{"compound": "YLuH2O2S2", "space_group": "No. 6", "system": "+2.4% (001) biaxial strain", "method": "TASK", "remark": "doubtful", "refractive index at 193 nm": 2.454}
{"compound": "CeNiSi", "space_group": "No. 194", "method": "r²SCAN", "refractive index at 193 nm": 1.861, "Im(ñ) at 193 nm": 1.873}
{"compound": "antifluorite Mg2Ge", "system": "uniaxially strained by -1% along [001]", "observed": "unstrained Mg2Ge (Fm-3m): refractive index = 3.9 (at 550 nm, approximate value)", "method": "GGA-PBEsol", "refractive index at 193 nm": 0.433, "Im(ñ) at 193 nm": 2.114}
{"compound": "LiTcO4", "space_group": "No. 63", "method": "GGA-PBEsol", "refractive index at 193 nm": 1.815, "Im(ñ) at 193 nm": 1.582, "polarization-averaged long-wavelength refractive index": 1.794}